First-principles data

H2SO5 oxidation of the Ge–Ge linkage of Ge(GeH3)2(OH)-GeH3 (a molecular model of germanium) in water (extra explicit H2O: 3, etchant: 1 M and preassociated, oxidation: single-step) was studied in PBE0-D3(BJ)/SMD//B3LYP-D4 (remark: this method missed its lab check), where its Gibbs free energy of association of the separated reactants into the reactant complex at 25 °C equals 1.1 kJ/mol, its transition-state Gibbs free energy relative to separated reactants, formation of 2 Ge-O bonds with Ge-Ge and O-O cleavage and H transfer at 25 °C equals 84.5 kJ/mol and its ΔG(separated reactants → product complex) at 25 °C equals -369.4 kJ/mol.

InAlP2 (P-4m2) with Cd on 12.5% of the Al sites (1.4×10²¹ cm⁻³) (ordered alloy, periodic array of neutral dopants, at the undoped r2SCAN lattice, no spin-orbit coupling) was studied in LAK on r2SCAN geometries (remark: the same calculation in HSE06 missed its lab check; the band is ill-defined at some k-points; the mass is rough, as the band is strongly mixed), where its hole optical mass equals 0.715 mₑ and its unscreened Drude plasma energy equals 1.62 eV.

Within HSE06-D3(BJ)//r2SCAN+rVV10, the ligand transfer F* + BCl3 → Cl* + BFCl2, which hands Cl to a top Al atom (originally bonded to 6 F) on α-AlF3(01-12) at its sixfold site (1.92 nm² cell) (remark: r2SCAN+rVV10 missed its lab check on barriers; a lower path may exist) is found to have an activation energy E_a, referenced to the adsorbed state of 0.81 eV, an energy of the TS referenced to the separated reactants of -0.16 eV and a reverse activation energy from an intermediate of 0.68 eV.

A freestanding 0.43-nm-diameter nanowire oriented along the [001] direction of TiSi2 (#70) (a shortest and c longest, Ti3Si6 per period, 9 atoms in total) was studied in DFT (r2SCAN) (remark: not checked against measurements; partly reconstructed from the ideal cut; magnetic here, unlike the bulk, perhaps spuriously), where its excess energy with respect to bulk at 0 K equals 1.487 eV/atom and its excess energy per unit nominal surface area at 0 K equals 1.85 J/m2.

The reaction O-InMe2* + H2O → O-InMe(OH)* + CH4 (co-reactant's ligand exchange; following O-H* + InMe3 → O-InMe2* + CH4; the grafted In is bonded to one O and one OH of the surface) on hydroxylated α-Al2O3(0001) with 15.3 bridging OH per nm² (periodic cell with a 1.37 nm² cross section) was studied in RPBE//r2SCAN+rVV10 (remark: not checked against measurements), where its energy of adsorption of the unreacted species (exothermic taken as negative) equals -0.28 eV, its ΔE_rxn (separated reactants → separated products) equals -0.79 eV, its reaction energy from separated reactants to separated products at the most favorable site found equals -1.18 eV, its reaction energy ΔE_r before product desorption, referenced to the separated reactants equals -0.66 eV and its desorption energy of the gaseous byproduct equals -0.13 eV.

TiCp2(NH) adsorbed on N/Ti-terminated TiN(100) was studied in optB88-vdW//rev-vdW-DF2 (remark: the same calculation in rev-vdW-DF2 missed its lab check), where its formation energy w.r.t. Ti(s) + CH4(g) + NH3(g) + H2(g) equals 7.77 eV.

Within LAK on r2SCAN geometries, an O atom (bonded to 3 Ga; 3.15 Å from the defect) at an O vacancy holding one H (charge +1; as H on metal; the missing O was bonded to 3 Ga; nearest metals Ga at 1.9 Å, Ga at 2.2 Å, Ga at 2.2 Å, Ga at 3.2 Å and Ga at 3.4 Å) in amorphous Ga2O3 (remark: such values missed their lab check; a learned potential made the glass) is found to have a ¹⁷O C_Q of 5.61 MHz.

Within DFT (r2SCAN), an added F atom (bonded to 2 Zr at 2.05 to 2.13 Å with an angle of 133°; 2.4 Å into the orthorhombic Hf0.5Zr0.5O2 from the electrode's outer plane that the polarization points towards) at F on O's site (2.4 Å into the orthorhombic Hf0.5Zr0.5O2 from the electrode's outer plane that the polarization points towards) in a stack of orthorhombic Hf0.5Zr0.5O2 between W(001) electrodes with 6.0 more O per nm² (remark: one small model of the interface; the stack has a lower, rebuilt form) is found to have a ground-state Bader charge of F of -0.79 e and an increase in electron population on the core-hole atom from states within about 1 eV of the Fermi energy of 0.00.

Within PBE0-D3(BJ)/SMD//B3LYP-D4, the aqueous cleavage of the Al-N bond of Al(NH2)2(NH3)-NHAl(NH2)2(NH3) (a cluster model of AlN) by H3PO4 (3 further explicit waters, etchant at 1 mol/L, a path on which the metal first binds the new group) (remark: this method missed its lab check; the metal has fewer neighbors than in many solids, so may react far more easily than its film; the metal may hold too few waters; ωB97M-V's barriers on metals are below measured ones; forms with a further bridge, which can be much lower, were left out) is found to have an overall free-energy barrier ΔG‡ (25 °C, largest climb from the reactants or any earlier minimum) of 50.7 kJ/mol and a log10 of the per-bond transition state theory rate in s⁻¹ at 25 °C in 1 M etchant of 3.9.

gaseous As(NH2)(OtBu)2 (name: aminobis(tert-butoxy)arsine) was studied in G0W0@ωB97X-D3(BJ)//ωB97X-D3(BJ) (remark: not checked against measurements), where its E_B of occupied level 20 (numbered from the HOMO, degenerate levels grouped) equals 22.4 eV, its E_B of occupied level 21 (numbered from the HOMO, degenerate levels grouped) equals 24.8 eV, its E_B of occupied level 22 (numbered from the HOMO, degenerate levels grouped) equals 26.7 eV, its E_B of occupied level 23 (numbered from the HOMO, degenerate levels grouped) equals 30.0 eV and its E_B of occupied level 24 (numbered from the HOMO, degenerate levels grouped) equals 30.7 eV.

A Sr–Si defect pair (Sr_Hf–Si_Hf) in ordered Hf0.5Zr0.5O2 (#7) (polar orthorhombic phase, Hf and Zr in alternate (001) planes, charge -2, atom: O with 1 Si at 1.66 Å, 1 Zr at 2.16 Å and 1 Sr at 2.46 Å, 1.7 Å from the defect) was studied in HSE06 ΔSCF on r2SCAN geometries (remark: such values missed their lab check), where its O 1s core-level shift relative to the same site in the perfect crystal equals 0.14 eV and its O 1s XPS chemical shift vs. the mean of all oxygen sites in the defect-free crystal equals -0.10 eV.

gaseous Hf(allyl)(NMe2)3 (name: (allyl)tris(dimethylamido)hafnium) was studied in binary-encounter-Bethe (BEB) theory on Hartree-Fock orbitals with an ωB97M-V threshold (remark: not checked against measurements), where its total electron-impact ionization cross section at 50 eV equals 33.0 Å², its total electron-impact ionization cross section at 70 eV equals 35.0 Å², its total electron-impact ionization cross section at 100 eV equals 34.2 Å², its total electron-impact ionization cross section at 200 eV equals 27.2 Å², its total electron-impact ionization cross section at 500 eV equals 16.0 Å² and its total electron-impact ionization cross section at 1000 eV equals 9.67 Å².

Within DFT (r2SCAN), an O atom (bonded to 3 In and 1 Zn; 3.31 Å from the defect) at an O vacancy with one H 3.7 Å away (charge -1; as H on metal; the missing O was bonded to 1 In and 2 Zn; the metals nearest to the vacant site are Zn at 1.7 Å, In at 1.8 Å, Zn at 1.8 Å, Zn at 3.0 Å and In at 3.4 Å) in amorphous In-Zn oxide (In:Zn = 2:1) (remark: not checked against measurements; a learned potential made the glass; it may ionize in a larger cell; metals trap two of the electrons, and in HSE06 such forms are almost never as stable as charge +1; without the cell's charged background, about 0.2 eV higher per unit of positive charge; with the core hole its sign may differ) is found to have an O 1s binding energy shift in the initial-state approximation, relative to the O mean in the pristine film of -0.18 eV and an O 1s binding energy shift without final-state effects, relative to the same atom in the absence of the defect of -0.06 eV.

A surface N atom (bonded to 3 Al, and to Si of the adsorbate; 0.2 Å above the adsorbate-free surface's top heavy atom; one of 2 alike) beside reacted Si2Cl6 (split into Cl4Si2 (on Al and N) and 2 × Cl (on Al)) on bare (10-10) face of AlN (at a coverage of 1.08/nm²) was studied in r2SCAN+rVV10 (remark: other products may be lower), where its smallest bonded N–Al distance equals 1.95 angstrom, its length of the longest nitrogen–aluminum bond equals 1.99 angstrom and its distance from surface N to the bonded Si atom of the adsorbate equals 1.72 angstrom.

an O vacancy near the interface of orthorhombic Hf0.5Zr0.5O2(100) on amorphous Al2O3 (within a-Al2O3, 2.3 Å beyond interface 1, first shell of 3 Al) was studied in hybrid DFT (HSE06) (remark: one site in one model), where its total spin magnetization in charge state +1 equals 1 μB, its nearest Al–Al spacing across the vacancy for q = +1 equals 3.11 angstrom and its largest Hirshfeld atomic magnetic moment, on Al, in charge state +1 equals 0.39 μB.

Se-site P (P_Se) in ordered ZnSe0.25S0.75 (#215) (ordered alloy) was studied in DD-RSH-CAM (remark: a charge may not be stable; this method missed its lab check), where its E(+3/+1) - E_VBM equals 0.29 eV and its E_CBM - E(+3/+1) equals 3.42 eV.

Within LAK on r2SCAN geometries, an O atom (bonded to 2 In and 1 Ga; 1.92 Å from the defect) at an O vacancy (charge +2; the missing O was bonded to 3 In and 1 Ga; nearest metals Ga at 2.0 Å, In at 2.3 Å, In at 2.4 Å, In at 2.9 Å and In at 3.5 Å) in amorphous indium gallium zinc oxide with an atomic ratio of In:Ga:Zn = 10:1:1 (remark: such values missed their lab check; a learned potential made the glass; includes a lasting rearrangement of the glass) is found to have a ¹⁷O C_Q of 5.53 MHz.

A Zn atom (bonded to 5 O at 2.02 to 2.29 Å) in amorphous ternary oxide containing indium and zinc in a mole ratio of 1 to 5 (pristine, quenched model 3) was studied in r2SCAN with semicore states (remark: such values missed their lab check; a learned potential made the glass), where its ⁶⁷Zn C_Q equals 11.2 MHz.

Within LAK on r2SCAN geometries, an O atom (bonded to 4 In; 3.53 Å from the defect) at an O vacancy holding two H (charge +2; as one H on metal and a hydroxyl; the missing O was bonded to 3 In and 1 Ga; nearest metals Ga at 2.0 Å, In at 2.1 Å, In at 2.2 Å, In at 2.4 Å and In at 3.6 Å) in amorphous ternary oxide containing indium and gallium in a mole ratio of 3 to 1 (remark: such values missed their lab check; a learned potential made the glass) is found to have a ¹⁷O C_Q of -1.59 MHz.

Within ωB97M-V//r2SCAN+rVV10, the reaction La* + 3 F* + 2 CH3SH(g) → La vacancy + LaF(SCH3)2(g) + 2 HF(g) at a top La atom (originally bonded to 9 F) on LaF3(0001) (1.33 nm² cell) (remark: r2SCAN+rVV10 missed its lab check on which materials etch) is found to have a total reaction energy per atom removed of 8.41 eV.

Within rev-vdW-DF2, RuH(PF3)2 adsorbed on CsCl-type RuSi(110), Ru/Si termination, Si precoverage 12.3 nm⁻² (simulation cell of 0.97 nm² in the surface plane) (remark: this method missed its lab check on clean surfaces; the surface itself rearranges) is found to have a formation energy w.r.t. Ru(s) + HF(g) + PH3(g) + H2(g) of -5.43 eV and a change in adsorbate binding energy from the clean surface (positive = weakened, negative = strengthened) of -0.46 eV.

one adsorbed antimony atom at a step with a triangular microfacet (B type) on the (0001) surface of titanium was studied in transition-state theory on r2SCAN+rVV10 with PBEsol's prefactor (remark: this method missed its lab check on barriers; only a scale, as the barrier is under 3 kT), where its terrace hopping rate per path at 250 °C equals 1.6e+11 s⁻¹ and its terrace hopping rate per path at 400 °C equals 2.7e+11 s⁻¹.

Within ωB97X-D3(BJ), the Ta(CH3O)2Cl3 + CH3OH → Ta(CH3O)3Cl2 + HCl protolysis transition state in the gas phase (singlet pathway) is found to have a magnitude of the imaginary wavenumber of 241 cm⁻¹ and a Hirshfeld charge of the first reactant fragment of 0.00 e.

Se-substituted AlAs (F-43m, As-site dopant fraction 6.25%, dopant concentration 1.4×10²¹ cm⁻³) (regularly spaced neutral dopants, constrained to the pristine r2SCAN cell, no SO coupling) was studied in DFT (r2SCAN) (remark: not checked against measurements), where its E_V(doped) − E_V(undoped) with the host cores aligned equals -0.111 eV, its spectral weight retained by the valence band edge equals 96 %, its proportion of the VBM wavefunction residing on Se equals 2.4 %, its ΔE_C on doping (host-core aligned) equals -0.064 eV, its spectral weight retained by the conduction band edge equals 99 % and its selenium character of the conduction band edge equals 4.1 %.